DFT results

compound & case & theory & remark & result \\
\hline
elementary step Hf(CH$_3$O)(CH$_3$)(ad) → Hf(CH$_3$)(ad) + CH$_3$O(ad) on HfSi(210) terminated by Si atoms (axis order b < c < a) & - & RPBE//rev-vdW-DF2 & this method puts whole depositions too far uphill & reaction energy with each species adsorbed separately 0.88 eV \\
the reaction HfI4(g) + 4/3 Si3H8(g) → HfSi2(s) + 2 SiI2(g) + 16/3 H2(g) & - & rev-vdW-DF2 & this method missed its lab check, putting depositions too far uphill & reaction energy (electronic) 2.45 eV; reaction free energy at 200 °C with each gas at 1 bar -0.47 eV; reaction free energy at 300 °C with each gas at 1 bar -1.02 eV; reaction free energy at 400 °C with each gas at 1 bar -1.57 eV \\
am-Ga$_2$O$_3$ & O atom (neighbours Ga at 1.81 Å (which has 4 O), Ga at 1.89 Å (5 O), Ga at 2.19 Å (5 O)), melt-quench model no. 6, without defects, 1 eV smearing, energy calibration from the experimental ZnO peak position & r²SCAN with a full core hole & such values missed their lab check; a learned potential made the glass & O K-edge XANES onset energy at σ = 0.25 Mb 531.92 eV; centre of gravity of the oxygen K-edge X-ray absorption spectrum over 528–548 eV 538.91 eV; O K-edge NEXAFS peak position (1st of 3) 533.8 eV; O K-edge NEXAFS peak energy (2nd peak out of 3) 538.9 eV; hν at O K-edge XAS peak 3 of 3 541.3 eV \\
antipolar orthorhombic ZrO$_2$ (Pbca) with Al substituting 6.25% of cation sites and 1.56% compensating O-site vacancies, dopants ordered plane by plane into adjacent cation planes perpendicular to the polar phase's b axis & fully relaxed Zr$_{30}$Al$_2$O$_{63}$ supercell & r²SCAN+rVV10 & - & mean Bader charge on Al atoms 2.59 e; mean Bader charge on Zr atoms 2.69 e; mean Bader charge on O atoms -1.36 e \\